monoclinic CrTa17N9 in Cm
functional: r2SCAN
net magnetic moment: 0.00 μB per atom